Computed values

According to LDA+U, Cd2ZnMg3Se3Te3 in #8 (remark: doubtful: it includes the strain energy of another functional's geometry) has an energy of mixing ΔE_mix (reference states: MgCdSeTe and MgZnSeTe, both in space group R3m) of -1.665 meV per atom.